DFT results

V2B (Fddd) was studied in r2SCAN, where its orbital-resolved DOS at EF for V 3d (eV⁻¹ per V atom) equals 0.73 and its orbital-resolved DOS at EF for B 2p (eV⁻¹ per B atom) equals 0.044.

Within r2SCAN+rVV10, Ag(NH3)I (P2_1/m) is found to have an electron m* at 24° relative to the a axis of 0.23 m₀, an electron effective mass along a direction 4° from [101] of 0.31 m₀ and a me* along b of 0.54 m₀.

Within r2SCAN+rVV10, C13H13CuKN2O3S (P-1) is found to have an absolute value of the nuclear quadrupole coupling constant of copper of 28.2 MHz, a maximum copper nuclear quadrupole resonance (NQR) frequency of 15.5 MHz, a Vzz at the S nucleus of 19.6 ×10²¹ V/m², a ηQ(S) of 0.04, an absolute value of the nuclear quadrupole coupling constant of sulfur of 32.9 MHz and a maximum sulfur nuclear quadrupole resonance (NQR) frequency of 16.5 MHz.

LaAg3S3 (R-3) was studied in r2SCAN+SOC, where its r²SCAN bandgap including SOC equals 1.65 eV.